DFT results

r²SCAN+rVV10 predicts that Sr2IrNiO6 [#87] has a computed band gap of 0.41 eV.